With r2SCAN, we obtain for Hf₈FeCo₂ (No. 12) a Hf 5d projected DOS at the Fermi level (states/eV per Hf atom) of 0.53, a Fe 3d projected DOS at the Fermi level (states/eV per Fe atom) of 0.43 and a Co 3d projected DOS at the Fermi level (states/eV per Co atom) of 0.45.

Calculations on YZr₃Zn₈ (No. 156) with r2SCAN yield an Y 4d projected DOS at the Fermi level (states/eV per Y atom) of 0.99, a Zr 4d projected DOS at the Fermi level (states/eV per Zr atom) of 1.09 and a Zn 3d projected DOS at the Fermi level (states/eV per Zn atom) of 0.014.

Calculations on TmSb (Pm-3m) with r2SCAN+rVV10 yield a Tm 5d projected DOS at the Fermi level (states/eV per Tm atom) of 0.47, a Sb 5s projected DOS at the Fermi level (states/eV per Sb atom) of 0.011 and a Sb 5p projected DOS at the Fermi level (states/eV per Sb atom) of 0.34.

With r2SCAN, we obtain for Hf₄GaSi (No. 124) a Hf 5d projected DOS at the Fermi level (states/eV per Hf atom) of 0.70, a Ga 4s projected DOS at the Fermi level (states/eV per Ga atom) of 0.014, a Ga 4p projected DOS at the Fermi level (states/eV per Ga atom) of 0.27 and a Si 3p projected DOS at the Fermi level (states/eV per Si atom) of 0.12.

Calculations on Ba2PdAu7 (P-4m2) with r2SCAN yield a Ba 5d projected DOS at the Fermi level (states/eV per Ba atom) of 0.18, a Pd 4d projected DOS at the Fermi level (states/eV per Pd atom) of 0.21 and an Au 5d projected DOS at the Fermi level (states/eV per Au atom) of 0.050.

With r2SCAN, we obtain for Pd₄Pt₄Zn (No. 139) a Pd 4d projected DOS at the Fermi level (states/eV per Pd atom) of 1.08, a Pt 5d projected DOS at the Fermi level (states/eV per Pt atom) of 1.26 and a Zn 3d projected DOS at the Fermi level (states/eV per Zn atom) of 0.007.

With r2SCAN, we obtain for Ti5Ga3S (P63/mcm) a Ti 3d projected DOS at the Fermi level (states/eV per Ti atom) of 0.89, a Ga 4s projected DOS at the Fermi level (states/eV per Ga atom) of 0.005, a Ga 4p projected DOS at the Fermi level (states/eV per Ga atom) of 0.14 and a S 3p projected DOS at the Fermi level (states/eV per S atom) of 0.077.

With r2SCAN, we obtain for Sc₂CrAlC (No. 123) a Sc 3d projected DOS at the Fermi level (states/eV per Sc atom) of 0.25, a Cr 3d projected DOS at the Fermi level (states/eV per Cr atom) of 0.51, an Al 3p projected DOS at the Fermi level (states/eV per Al atom) of 0.13 and a C 2p projected DOS at the Fermi level (states/eV per C atom) of 0.14.

Calculations on Sc₅Ga (No. 65) with r2SCAN yield a Sc 3d projected DOS at the Fermi level (states/eV per Sc atom) of 0.57, a Ga 4s projected DOS at the Fermi level (states/eV per Ga atom) of 0.006 and a Ga 4p projected DOS at the Fermi level (states/eV per Ga atom) of 0.13.

With r2SCAN, we obtain for Mg₅NiPt₄ (No. 123) a Ni 3d projected DOS at the Fermi level (states/eV per Ni atom) of 0.37 and a Pt 5d projected DOS at the Fermi level (states/eV per Pt atom) of 0.098.

With r2SCAN, we obtain for Ti₄Rh₇Si₆ (No. 229) a Ti 3d projected DOS at the Fermi level (states/eV per Ti atom) of 0.80, a Rh 4d projected DOS at the Fermi level (states/eV per Rh atom) of 0.26 and a Si 3p projected DOS at the Fermi level (states/eV per Si atom) of 0.081.

With r2SCAN, we obtain for Ta₄C₃N (No. 221) a Ta 5d projected DOS at the Fermi level (states/eV per Ta atom) of 0.48, a C 2p projected DOS at the Fermi level (states/eV per C atom) of 0.15 and a N 2p projected DOS at the Fermi level (states/eV per N atom) of 0.12.

With r2SCAN, we obtain for Ti₂MnRh₉ (No. 123) a Ti 3d projected DOS at the Fermi level (states/eV per Ti atom) of 0.69, a Mn 3d projected DOS at the Fermi level (states/eV per Mn atom) of 0.60 and a Rh 4d projected DOS at the Fermi level (states/eV per Rh atom) of 0.78.

Calculations on La8SnSb3Te4 (R-3m) with r2SCAN+rVV10 yield a Te 5s projected DOS at the Fermi level (states/eV per Te atom) of 0.003 and a Te 5p projected DOS at the Fermi level (states/eV per Te atom) of 0.064.

Calculations on Sc₃CrGa₃Ge₂ (No. 189) with r2SCAN yield a Sc 3d projected DOS at the Fermi level (states/eV per Sc atom) of 0.46, a Cr 3d projected DOS at the Fermi level (states/eV per Cr atom) of 0.50, a Ga 4s projected DOS at the Fermi level (states/eV per Ga atom) of 0.017, a Ga 4p projected DOS at the Fermi level (states/eV per Ga atom) of 0.12, a Ge 4s projected DOS at the Fermi level (states/eV per Ge atom) of 0.016 and a Ge 4p projected DOS at the Fermi level (states/eV per Ge atom) of 0.087.

Calculations on Mn₃Ni₇Ge₂ (No. 139) with r2SCAN yield a Mn 3d projected DOS at the Fermi level (states/eV per Mn atom) of 0.14, a Ni 3d projected DOS at the Fermi level (states/eV per Ni atom) of 0.48, a Ge 4s projected DOS at the Fermi level (states/eV per Ge atom) of 0.054 and a Ge 4p projected DOS at the Fermi level (states/eV per Ge atom) of 0.23.